With WC, we obtain for NiHf in P31m a computed bandgap of 0.00 eV.
Calculations on ordered ZrSe0.5S1.5 in Pm with HSE03 yield a computed bandgap of 1.24 eV.